Task: estimate the phonons alone in PBEsol, with the spins held in order, at 300 K result for GdNi2 (Fd-3m).
Answer: electronic mean free path ℓ (300 K, phonon scattering only) 10.4 nm and phonon contribution to the electrical resistivity at room temperature 24.62 uOhm cm

Q: What does phonons alone in PBEsol, with the spins held in order, at 300 K give for BCo₃GdZn (P6/mmm, hexagonal)?
A: The electronic mean free path ℓ (300 K, phonon scattering only) is 10.0 nm and the phonon contribution to the electrical resistivity at room temperature is 18.95 uOhm cm.

Q: What does phonons alone in PBEsol, with the spins held in order, at 300 K give for α-Fe₆Ga₅?
A: The electronic mean free path ℓ (300 K, phonon scattering only) is 4.8 nm and the phonon contribution to the electrical resistivity at room temperature is 78.39 uOhm cm.

Q: What does phonons alone in PBEsol, with the spins held in order, at 300 K give for AlCo₂Gd₂ (Immm, orthorhombic)?
A: The electronic mean free path ℓ (300 K, phonon scattering only) is 3.0 nm and the phonon contribution to the electrical resistivity at room temperature is 66.96 uOhm cm.

Task: estimate the phonons alone in PBEsol, with the spins held in order, at 300 K result for CoIr (P-6m2, hexagonal).
Answer: electronic mean free path ℓ (300 K, phonon scattering only) 3.7 nm and phonon contribution to the electrical resistivity at room temperature 16.30 uOhm cm

Q: What does phonons alone in PBEsol, with the spins held in order, at 300 K give for CaMn₄Si₄Zr (P4/mmm, tetragonal)?
A: The electronic mean free path ℓ (300 K, phonon scattering only) is 5.7 nm and the phonon contribution to the electrical resistivity at room temperature is 39.75 uOhm cm.

Q: What does phonons alone in PBEsol, with the spins held in order, at 300 K give for Be₃NiTi₂ (R-3m, rhombohedral)?
A: The electronic mean free path ℓ (300 K, phonon scattering only) is 2.9 nm and the phonon contribution to the electrical resistivity at room temperature is 47.70 uOhm cm.

Q: What does phonons alone in PBEsol, with the spins held in order, at 300 K give for D03 AlFe₃?
A: The electronic mean free path ℓ (300 K, phonon scattering only) is 10.5 nm and the phonon contribution to the electrical resistivity at room temperature is 15.96 uOhm cm.
Measurements on it find a resistivity of 80 μΩ cm.

Task: estimate the phonons alone in PBEsol, with the spins held in order, at 300 K result for Fe₃Zn₄ (P6₃/m, hexagonal).
Answer: electronic mean free path ℓ (300 K, phonon scattering only) 17.4 nm and phonon contribution to the electrical resistivity at room temperature 13.19 uOhm cm

Q: What does phonons alone in PBEsol, with the spins held in order, at 300 K give for tetragonal BFe₃ (I-4, tetragonal) (remark: relaxed again into space group I-42m)?
A: The electronic mean free path ℓ (300 K, phonon scattering only) is 3.0 nm and the phonon contribution to the electrical resistivity at room temperature is 80.33 uOhm cm.

Task: estimate the phonons alone in PBEsol, with the spins held in order, at 300 K result for Mg₂MnPd₅ (Pbam, orthorhombic).
Answer: electronic mean free path ℓ (300 K, phonon scattering only) 18.3 nm and phonon contribution to the electrical resistivity at room temperature 10.36 uOhm cm

Q: What does phonons alone in PBEsol, with the spins held in order, at 300 K give for B₄Mn₃Mo₃ (Amm2, orthorhombic)?
A: The electronic mean free path ℓ (300 K, phonon scattering only) is 5.4 nm and the phonon contribution to the electrical resistivity at room temperature is 53.23 uOhm cm.

Q: What does phonons alone in PBEsol, with the spins held in order, at 300 K give for WMn2B4 (Immm)?
A: The electronic mean free path ℓ (300 K, phonon scattering only) is 15.5 nm and the phonon contribution to the electrical resistivity at room temperature is 12.27 uOhm cm.

Q: What does phonons alone in PBEsol, with the spins held in order, at 300 K give for Fe₈Zn (I4/mmm, tetragonal)?
A: The electronic mean free path ℓ (300 K, phonon scattering only) is 6.94 nm and the phonon contribution to the electrical resistivity at room temperature is 19.24 uOhm cm.

Task: estimate the phonons alone in PBEsol, with the spins held in order, at 300 K result for Co₂MnPb (Fm-3m, cubic).
Answer: electronic mean free path ℓ (300 K, phonon scattering only) 20.6 nm and phonon contribution to the electrical resistivity at room temperature 7.65 uOhm cm

Q: What does phonons alone in PBEsol, with the spins held in order, at 300 K give for Co₃Fe₂Mn (P4/mmm, tetragonal)?
A: The electronic mean free path ℓ (300 K, phonon scattering only) is 30.5 nm and the phonon contribution to the electrical resistivity at room temperature is 6.58 uOhm cm.